Computed values

[PET-OMAD-S (machine-learned potential)] ZnAgCuSiSe2Te2 [C2]: atomic volume = 24.8 A^3/atom